{"formula": "the reaction CH3C(CH2)C(CH3)CH3* → dmbd* + H* on Ru(10-11)", "case": "dmbd: 2,3-dimethylbutadiene", "xc": "harmonic transition-state theory on rev-vdW-DF2", "remark": "this method missed its lab check on barriers", "base-10 logarithm of the forward reaction rate constant in s⁻¹ at 200 °C": 12.1, "base-10 logarithm of the forward reaction rate constant in s⁻¹ at 300 °C": 12.1, "base-10 logarithm of the forward reaction rate constant in s⁻¹ at 400 °C": 12.1, "300 °C reverse rate constant per site at unit coverages, log10(k/s⁻¹)": 6.1}